Computed values

Formula & Case & Method & Result \\
\hline
gaseous P(vinyl)2 & name: divinylphosphorus & ωB97X-D3(BJ) & P-C distance (center to ligand) 1.779 Å; C-P-C angle 101 degrees \\
gaseous PMe2(OtBu)⁺ & doublet, cation of: (tert-butoxy)dimethylphosphine & ωB97X-D3(BJ) & P-C distance (center to ligand) 1.786 Å; P-O distance 1.551 Å; C-P-C angle 111 degrees; smallest C-P-O angle 106 degrees; largest C-P-O angle 115 degrees \\